Simulation summary

- stannite Cu$_2$CdSnTe$_4$, Zr replacing Cd, 1 in every 4 substituted: TM (remark: doubtful: it includes the strain energy of another functional's geometry) substitution energy -0.1 eV
- CoCl$_3$ (R$\bar{3}$), two-dimensional structure, 1 ML: rev-vdW-DF2 electron affinity 5.5 eV
- Ba2MgCu3Sb4 (C222): r²SCAN density of states within about 0.4 eV of the Fermi level 0.134 states/eV per atom
- (1 0 0) Ir$_3$Rh surface (I4/mmm), film 5.7 angstroms in thickness: r²SCAN computed band gap 0.0 eV
- (1 1 0) TaMn$_2$Ge surface (Fm$\bar{3}$m), film 8.3 angstroms in thickness: HSE (remark: doubtful: it includes the strain energy of another functional's geometry) surface energy 1.3 J/m²
- HfTaTi2Se8 (Cm): HSE12s computed band gap 0.0 eV
- Mo$_{12}$Ir$_2$PtAl (Pmm2), neutral Ir antisite on the Mo site (next to 4 Ir and 10 Mo), 32-site supercell, all Δμ = 0 relative to the elemental phases: r²SCAN formation energy -0.4 eV
- In$_5$GaTeSe$_5$ (Cm), two-dimensional structure, 2-layer-thick film: rVV10 cleavage energy 0.3 J/m²
- ZnNbF$_6$ (R$\bar{3}$): PET-MAD-S 1.6 (machine-learned potential) bulk modulus 26 GPa
- ZrF$_4$ (I4$_1$/amd), Bi replacing Zr, 1 in every 8 substituted: r²SCAN+D3(BJ) net spin moment of the cell 1 μB, largest spin moment on one atom 0.203 μB
- orthorhombic ZnSiN2 (Pna21), Ru substituting for Zn, 25% Ru: PBE0 (remark: doubtful) computed widest gap near the Fermi level 1.598 eV, computed gap between filled and empty levels 1.598 eV
- (1 0 0) HfPTe surface (Immm), film 10.8 angstroms in thickness: GGA-PBEsol surface energy 1.3 J/m²
- HfMnSi (Pnma), As replacing Si, 12.5% As substitution: GGA-PBEsol density of states within about 0.4 eV of the Fermi level 0.692 states/eV per atom, net spin moment of the cell 12.08 μB, largest spin moment on one atom 1.728 μB
- CsFeS$_2$O$_8$ (P$\bar{3}$), N replacing O (2-fold site), 4.17% N substitution: r²SCAN (remark: not the ground state) lattice constant a 4.938 Å, lattice constant c 8.757 Å, mean distance from the doped site to its nearest neighbour 1.570 Å, change in volume per atom 0.232 %
- (1 0 1) IrRh$_4$Al$_5$ surface (P4/mmm), film 11.7 angstroms in thickness: r²SCAN+D3(BJ)+SOC computed band gap 0.0 eV
- (0 0 1) V$_2$Au surface (C2/m), film 11.8 angstroms in thickness: GGA-PBEsol computed band gap 0.0 eV